Computed values

* damiaoite (PtIn2): PET-OMAD-S (machine-learned potential) softest optical mode frequency at q = 0 (negative if unstable) 134.9 cm^-1
* MoFeGe (space group P-62m, hexagonal): PET-OMat-S (machine-learned potential) (remark: not the ground state) E_f 0.0 eV per atom